First-principles data

binary-encounter-Bethe (BEB) theory on Hartree-Fock orbitals with an ωB97M-V threshold run on gaseous MoEtCl, name: chloro(ethyl)molybdenum (remark: not checked against measurements; Hartree-Fock's electronic state may differ from DFT's) finished: total ionization cross section at an incident electron energy of 8 eV = 0.0258 Å², total ionization cross section at an incident electron energy of 10 eV = 0.287 Å², total ionization cross section at an incident electron energy of 12 eV = 0.995 Å², total ionization cross section at an incident electron energy of 15 eV = 2.84 Å², total ionization cross section at an incident electron energy of 20 eV = 6.04 Å², total ionization cross section at an incident electron energy of 30 eV = 10.3 Å²
binary-encounter-Bethe (BEB) theory on Hartree-Fock orbitals with an ωB97M-V threshold run on gaseous Mg(OEt), name: ethoxomagnesium (remark: not checked against measurements) finished: total ionization cross section at an incident electron energy of 8 eV = 0.211 Å², total ionization cross section at an incident electron energy of 10 eV = 0.798 Å², total ionization cross section at an incident electron energy of 12 eV = 1.51 Å², total ionization cross section at an incident electron energy of 15 eV = 2.68 Å², total ionization cross section at an incident electron energy of 20 eV = 4.87 Å², total ionization cross section at an incident electron energy of 30 eV = 7.75 Å²